Computed values

| Crystal | Space group | System | Functional | Remark | Result |
|---|---|---|---|---|---|
| monoclinic HfO2 | P21/c | Mo on Hf's site, charge +1, spin 1/2, about C1 symmetry, nucleus: O with 1 Mo at 2.09 Å and 3 Hf at 2.19 to 2.30 Å, 2.09 Å from the atom with the most spin | HSE06 | - | a<sub>iso</sub>(¹⁷O) 0.41 MHz; ¹⁷O anisotropic HFCC A<sub>aniso</sub> (A∥ = A<sub>iso</sub> + 2A_aniso) -5.58 MHz; ¹⁷O NQCC -3.00 MHz; η 0.20; Voronoi atomic spin population ρ 0.030 electrons; local p-channel spin population (PAW-sphere projection) 0.011 electrons |
| c-In<sub>2</sub>O<sub>3</sub> | - | O-site S, charge +3, spin 1/2, about C1 symmetry, nucleus: O with 4 In at 2.20 to 2.26 Å, 2.78 Å from the atom with the most spin | PBEsol on HSE06 geometries | this charge is never the stable one | a<sub>iso</sub>(¹⁷O) -11.2 MHz; ¹⁷O anisotropic HFCC A<sub>aniso</sub> (A∥ = A<sub>iso</sub> + 2A_aniso) -19.5 MHz; ¹⁷O NQCC -1.81 MHz; Voronoi atomic spin population ρ 0.125 electrons |